DFT results

We ran TPSS on SiSn (R-3m) and found that its V/N is 27.7 Å3/atom.
We ran hybrid DFT (HSE06) on AgBr$_6$Na$_2$Tl (R3) and found that its E$_f$ is -1.04 eV/atom.